{"compound": "InAl6Sb7", "space_group": "R3m", "method": "RPBE", "average volume per atom [Å³ per atom]": 32.0}